Simulation summary

Within r2SCAN-L, PbTiO3 (lead(II) titanate) (P21/m) (+3% biaxial strain in the (100) plane) is found to have an energy relative to the unstrained cell of 6.474 meV/atom and a mean in-plane stress, positive in tension of 2.545 GPa.

FeSi-type cobalt monosilicide (+1.5% uniaxial strain along [111]) was studied in hybrid DFT (HSE06), where its energy relative to the unstrained cell equals 2.249 meV/atom and its uniaxial stress, positive in tension equals 4.271 GPa.